HSE06 predicts that Sb substituting for S (site 3 of 8) in Mg2HgZn5S8 in P3m1 (1 in 24) has a computed width of the largest electronic gap close to E_F of 1.804 eV and a computed HOMO-LUMO gap of 0.000 eV.

PBEsol gives hexagonal La3 Pt2 Rh1 Sn3 in No. 189 a computed band gap of 0.00 eV.

LDA predicts that a neutral Ca self-interstitial in trigonal ordered Ba₀.₅Ca₀.₅CuSi in No. 164 (calculated in a cell of 24 atoms) has a N(E) within ~0.4 eV of E_F of 0.524 states/eV per atom.

SevenNet-l3i5 (machine-learned potential) predicts that tetragonal ordered Nb₃Mo₀.₇₅W₀.₂₅ in No. 139 has an average volume per atom of 17.8 Å^3/atom.

PET-OMAD-S (machine-learned potential) predicts that Ge replacing Ga in hexagonal Ga1 Mg1 Pd2 in No. 194 (substitution level 1/8) has a ΔE_sub of 0.13 eV.

PBEsol gives Ta2AlC in R3m a frequency of the lowest Γ-point optical mode (negative values denote imaginary frequencies) of 138.5 cm^-1.

PBEsol predicts that CaUO4 in R-3m has an average volume per atom of 12.5 Å^3/atom.

r²SCAN predicts that monoclinic Ge5 Si8 Sn1 in No. 8 has an a-axis lattice constant of 17.26 Å, a length of lattice vector b of 3.955 Å and a cell parameter along the c axis of 9.685 Å.

PET-MAD-S 1.6 (machine-learned potential) gives Au4Ag4GaSn in C2 an average volume per atom of 18.0 Å^3/atom.

PBEsol predicts that a (101̄0) slab of rhombohedral Co1 F6 Sn1 in No. 148 (4.5 Å slab) has a largest local magnetic moment (spin contribution) of 2.478 μ_B.

DD-r2SCANH gives a neutral O vacancy in orthorhombic Ge1 Mg2 O4 in No. 70 (calculated in a cell of 28 atoms) a computed width of the largest electronic gap close to E_F of 5.626 eV and a computed HOMO-LUMO gap of 5.626 eV. Measurements on Ge1 Mg2 O4 (spinel, Fd-3m) find an optical gap of 5.1 eV (film, spectroscopic ellipsometry).

PBEsol gives MoPt2SiGe2 in Pmc21 a bulk modulus B_0 of 193 GPa.

HSE06 predicts that a (112̄0) slab of rhombohedral C1 Ge6 Si1 in No. 160 (3.8 Å slab) has an electron affinity of 4.20 eV.

HSE06 predicts that Co replacing Ni in tetragonal Fe2 N1 Ni1 Pt1 in No. 123 (substitution level 1/6) has a M_tot per cell of 41.27 μ_B and a largest local magnetic moment (spin contribution) of 3.244 μ_B.

SCAN0 gives LiCaInF6 in P3 a computed band gap of 8.03 eV.

optB88-vdW gives Sb replacing Pd (site 2 of 2) in orthorhombic Al1 Pd2 in No. 62 (substitution level 1/16) a N(E) within ~0.4 eV of E_F of 0.274 states/eV per atom.

r²SCAN gives monoclinic Ca2 In3 O8 Sc1 in No. 8 an E_mix (ref. CaSc₂O₄ and CaIn₂O₄, both Cmcm) of 8.863 meV per atom.

HSE06 predicts that a neutral Cl vacancy in a sheet of Cl2 Pd1 (calculated in a cell of 36 atoms) has an ionization energy of 6.91 eV.

r2SCAN+SOC gives cubic Rh3 Sn1 in No. 221 a N(E) within ~0.4 eV of E_F of 0.993 states/eV per atom.

PBEsol gives Ge replacing Si in tetragonal Gd1 Mn1 Si1 in No. 129 (substitution level 1/8) an a-axis lattice constant of 3.911 Å, a cell parameter along the c axis of 7.064 Å, a ⟨d_NN⟩ (dopant site, 4-fold coordination) of 2.467 Å and a relative change in volume per atom of 0.421 %.

PBEsol gives trigonal C1 Ge2 Si3 in No. 156 a formation enthalpy of 0.34 eV/atom.

OFR2 predicts that a neutral N interstitial defect in tetragonal Au1 Pt8 in No. 139 (calculated in a cell of 27 atoms) has a N(E) within ~0.4 eV of E_F of 1.268 states/eV per atom.

HSE06 gives a neutral In vacancy (next to 6 In, 4 Ti and 2 Zr) in tetragonal In5 Ti2 Zr1 in No. 139 (calculated in a cell of 32 atoms) a N(E) within ~0.4 eV of E_F of 0.461 states/eV per atom.

revTPSS gives orthorhombic C3 Ge1 Si8 in No. 25 a N(E) within ~0.4 eV of E_F of 0.116 states/eV per atom.

PBEsol gives a neutral Ta vacancy (14-fold site) in Ta3Ru4Cu in Pmmm (32-atom cell) a N(E) within ~0.4 eV of E_F of 0.555 states/eV per atom.

vdW-DF2 gives Co7Ag5Cu2 in P3m1 a N(E) within ~0.4 eV of E_F of 0.744 states/eV per atom, a spin polarisation near the Fermi level of -60.62 % and a largest local magnetic moment (spin contribution) of 1.739 μ_B.

PBEsol predicts that a (110) slab of tetragonal Ru2 W1 Zn1 in No. 123 (8.6 Å slab) has a N(E) within ~0.2 eV of E_F of 0.659 states/eV per atom.

PET-MAD-S 1.6 (machine-learned potential) predicts that a (100) slab of monoclinic Mo1 N7 Ti4 Zr2 in No. 12 (9.6 Å slab) has a surface energy per unit area of 2.02 J/m².

PBEsol gives the (11-20) surface of SrHOBr in P63mc (10.4 Å film) an electron affinity of 1.79 eV.

r²SCAN gives a neutral Ti vacancy in TiMnPd6 in P4/mmm (32-atom cell) a N(E) within ~0.4 eV of E_F of 0.812 states/eV per atom, a spin polarisation near the Fermi level of -5.03 %, a M_tot per cell of 18.98 μ_B and a largest local magnetic moment (spin contribution) of 4.193 μ_B.

r²SCAN gives rhombohedral Cd1 Pb3 S5 Sn1 in No. 160 a directional harmonic mean hole mass ⟨1/m_h*⟩⁻¹ of 0.271 mₑ.

rev-vdW-DF2 gives Cd replacing Al (next to 1 Al and 3 Te) in monoclinic Al2 Ga1 Te3 in No. 12 (substitution level 1/12) (remark: doubtful: the moment doesn't fit the electron count, so bands are partly filled on this k-mesh) a M_tot per cell of 0.720 μ_B and a largest local magnetic moment (spin contribution) of 0.056 μ_B.